Computed values

r2SCAN on HSE06 geometries predicts that substitutional copper on the boron site in c-boron nitride (charge -1, spin 1/2, about Cs symmetry, nucleus: Cu with 4 N at 1.81 to 1.82 Å, part of the defect and with the most spin) (remark: transition-metal guests' couplings missed their lab check; the orbital term is left out, and may be large) has a dipolar ⁶³Cu hyperfine coupling A_dip (A∥ = A_iso + 2A_dip) of -129 MHz. DD-PBE0 on HSE06 geometries gives Ca on Al's site next to interstitial Cu in α-Al2O3 (R-3c) (charge +2, spin 1, about C1 symmetry, nucleus: Cu with 6 O at 1.87 to 1.92 Å and 1 Al at 2.27 Å, part of the defect and with the most spin) (remark: transition-metal guests' couplings missed their lab check; the orbital term is left out, and may be large) a dipolar ⁶³Cu hyperfine coupling A_dip (A∥ = A_iso + 2A_dip) of -9.45 MHz. PBEsol on HSE06 geometries gives N on O's site next to interstitial Cu in monoclinic HfO2 (P21/c) (charge +1, spin 1/2, on the O site with 3 Hf at a mean 2.08 Å, about C1 symmetry, nucleus: Cu with 1 N at 1.90 Å, 3 O at 1.94 to 1.95 Å and 2 Hf at 2.52 to 2.54 Å, part of the defect and with the most spin) (remark: transition-metal guests' couplings missed their lab check; the orbital term is left out, and may be large) a dipolar ⁶³Cu hyperfine coupling A_dip (A∥ = A_iso + 2A_dip) of -180 MHz. PBEsol on HSE06 geometries predicts that Cu on Mg's site in MgO (Fm-3m) (charge 0, spin 1/2, about D4h symmetry, nucleus: Cu with 6 O at 2.03 to 2.16 Å, part of the defect and with the most spin) (remark: transition-metal guests' couplings missed their lab check; the orbital term is left out, and may be large) has a dipolar ⁶³Cu hyperfine coupling A_dip (A∥ = A_iso + 2A_dip) of 235 MHz. r2SCAN on HSE06 geometries predicts that the copper-germanium pair (Cuᵢ–Ge_Si) in α-quartz silica (P3₂21, trigonal) (charge +2, spin 1/2, about C1 symmetry, nucleus: Cu with 4 O at 1.88 to 2.24 Å, part of the defect and with the most spin) (remark: transition-metal guests' couplings missed their lab check; the orbital term is left out, and may be large) has a dipolar ⁶³Cu hyperfine coupling A_dip (A∥ = A_iso + 2A_dip) of 260 MHz.